[r2SCAN meta-GGA] Ti6MnC6N (R-3, #148): E_form = -0.96 eV per atom
[r2SCAN meta-GGA] SrScCoRuAg (P1, #1): mean atomic volume = 21.5 Å^3/atom
[r2SCAN meta-GGA] chondrodite Mg5Si2O8F2, (11-1)-oriented surface: surface energy per unit area = 1.42 J/m²
[SCAN] La3Ga2P (Cmmm): volumetric mass density = 5.69 g/cc, DOS at E_F = 0.73 per eV per atom